Calculated properties

P42/mnm phase of SnO2 containing 1.7×10²¹ titanium atoms per cm³ in place of 6.25% of its tin atoms, periodically doped with neutral impurities, r2SCAN cell parameters from before doping, excluding SOC; r²SCAN (remark: not checked against measurements); mean energy of the lowest Ti d level in the conduction band (above the valence band edge): 2.88 eV; bottom of the lowest Ti d level in the conduction band (above the valence band edge): 2.81 eV; top of the lowest Ti d level in the conduction band (above the valence band edge): 2.92 eV; filling of the lowest Ti d level in the conduction band: 0.0 %; share on Ti of the lowest Ti d level in the conduction band: 79 %